Computed values

When iron incorporated on the nickel sublattice in intermetallic MoNiAl10 (R-3, no. 148) (1 out of 4) is calculated with r2SCAN+rVV10, the ΔE_sub is 0.13 eV. When a neutral iridium monovacancy (site 2 of 2) in intermetallic TaWIr6 (P4/mmm, no. 123) (supercell size: 32 atoms) is calculated with SOGGA, the DOS near EF (about ±0.4 eV) is 0.468 states/eV per atom.